Crystal  Case  Method  Remark  Core-level Ga 2p3/2 binding energy (from the vacuum level of the adsorbate-free surface, calibrated to one measured line) [eV]
clean β-Ga<sub>2</sub>O<sub>3</sub>(010) slab  surface Ga atom (bonded to H and 3 O; 0.1 Å above the adsorbate-free surface's top heavy atom) beside reacted GeH4 (split into GeH3 (on O) and H (on Ga)), adsorbed at an areal density of 0.73/nm²  r2SCAN ΔSCF on r2SCAN+rVV10 geometries  its lab check passed, but had no case like this; the surface is metastable, as it has a lower form; its calibration, in a metal, may not carry over; other products may be lower  1123.06